Computed values

CH3CH2I* → CH2CH2I* + H* on EtCp-precovered Ir(111) (1.9 EtCp/nm²) (1.61 nm² cell) was studied in RPBE//rev-vdW-DF2 (remark: further bonds break past the saddle), where its activation energy from the adsorbed reactant equals 0.47 eV and its reverse barrier height, E_b,rev, from products at infinite separation on the surface equals 0.40 eV.